First-principles data

| formula | space group | system | experiment | method | remark | result |
|---|---|---|---|---|---|---|
| YAgSe2 | R-3m | - | YAgSe2 (orthorhombic, AgErSe2 type, P212121): density = 5.79 g/cm³ (X-ray density) | r2SCAN | - | density 6.098 g/cm³; mean distance to the nearest neighbour 2.883 Å; lattice constant a 4.150 Å; lattice constant c 19.43 Å; mean distance from the Y site to its 6 nearest neighbours 2.875 Å |
| Sc₄AgGa₂In | R-3m | - | - | r2SCAN | - | density 5.607 g/cm³; mean distance to the nearest neighbour 2.902 Å; lattice constant a 4.832 Å; lattice constant c 23.81 Å; mean distance from the Ga site to its 14 nearest neighbours 3.162 Å |
| rock-salt GaTe | Fm-3m | uniaxial strain ε = +0.75% along [001] | unstrained GaTe (monoclinic, C2/m): density = 5.44 g/cm³ | r2SCAN | - | density 6.495 g/cm³; mean distance to the nearest neighbour 2.923 Å; shortest distance from Te to its first shell of neighbours 2.923 Å; longest distance from Te to its first shell of neighbours 2.952 Å; mean transverse strain -0.238 % |
| Cr2Rh5Pt | I4/mmm | - | - | PBEsol | - | density 12.73 g/cm³; mean distance to the nearest neighbour 2.656 Å; lattice constant a 5.320 Å; lattice constant c 7.503 Å; mean distance from the Cr site to its 12 nearest neighbours 2.657 Å |
| Cu₃Rh | P6₃/mmc | - | - | r2SCAN | - | density 10.00 g/cm³; mean distance to the nearest neighbour 2.562 Å; lattice constant a 5.180 Å; lattice constant c 4.193 Å; mean distance from the Rh site to its 12 nearest neighbours 2.589 Å |
| ScNbO₄ | I4₁/a | - | - | r2SCAN | - | density 5.092 g/cm³; mean distance to the nearest neighbour 1.932 Å; lattice constant a 5.006 Å; lattice constant c 10.51 Å; shortest distance from Nb to another atom 1.885 Å |
| La₂RhCuB₂N₂ | P-4m2 | - | - | r2SCAN | - | density 7.452 g/cm³; mean distance to the nearest neighbour 1.916 Å; lattice constant a 3.759 Å; lattice constant c 7.790 Å; mean distance from the Cu site to its 4 nearest neighbours 2.244 Å |
| ScZr3Cu4 | I4/mmm | I4/mmm order with 50% unlike pairs | - | r2SCAN | - | density 6.922 g/cm³; mean distance to the nearest neighbour 2.799 Å; lattice constant a 4.596 Å; lattice constant c 26.02 Å |
| V₂WRu₃Si₃ | Amm2 | - | - | r2SCAN | - | density 9.102 g/cm³; mean distance to the nearest neighbour 2.439 Å; lattice constant a 3.663 Å; lattice constant b 10.72 Å; lattice constant c 6.254 Å; mean distance from the V site to its 11 nearest neighbours 2.746 Å |
| Ba₃SiAlSn₂ | Imm2 | - | - | r2SCAN | - | density 4.824 g/cm³; mean distance to the nearest neighbour 3.030 Å; lattice constant a 4.544 Å; lattice constant b 5.235 Å; lattice constant c 20.39 Å; mean distance from the Si site to its 3 nearest neighbours 2.646 Å |
| TaPtSe₄ | C2/c | - | - | r²SCAN+D3(BJ) | - | density 8.454 g/cm³; mean distance to the nearest neighbour 2.547 Å; lattice constant a 12.59 Å; lattice constant b 7.258 Å; lattice constant c 11.89 Å; β of the conventional cell 90.09 ° |
| CoPt | P-3m1 | - | CoPt (P4/mmm): density = 15.5 g/cm³ (permanent magnet grade) | r2SCAN | - | density 15.69 g/cm³; mean distance to the nearest neighbour 2.527 Å; lattice constant a 2.683 Å; lattice constant c 8.626 Å; mean distance from the Pt site to its 12 nearest neighbours 2.737 Å |
| MnInAsSe | R3m | - | - | r2SCAN | not the ground state | density 4.944 g/cm³; mean distance to the nearest neighbour 2.574 Å; lattice constant a 4.263 Å; lattice constant c 20.72 Å; mean distance from the Mn site to its 4 nearest neighbours 2.578 Å |
| ScSiIO6 | P312 | - | - | r2SCAN | - | density 5.153 g/cm³; lattice constant a 5.110 Å; lattice constant c 4.218 Å; mean distance from the Si site to its 6 nearest neighbours 1.829 Å |
| ZnTiO₃ | Pnma | - | ZnTiO3 (R-3): density = 5.16 g/cm³ | HSE06 | - | density 5.421 g/cm³; mean distance to the nearest neighbour 1.961 Å; lattice constant a 5.196 Å; lattice constant b 7.475 Å; lattice constant c 5.086 Å; mean distance from the Zn site to its 8 nearest neighbours 2.337 Å |
| ScInTeS5 | P1 | - | - | PBEsol | - | density 3.400 g/cm³; mean distance to the nearest neighbour 2.413 Å; lattice constant a 6.528 Å; lattice constant b 6.607 Å; lattice constant c 6.684 Å; mean distance from the Sc site to its 4 nearest neighbours 2.494 Å |